Computed values

According to r2SCAN meta-GGA, the (1 1 0) surface of CuBe2GaS4 (space group I-4, #82) has an adsorption energy of H2O by the try's functional of -1.47 eV.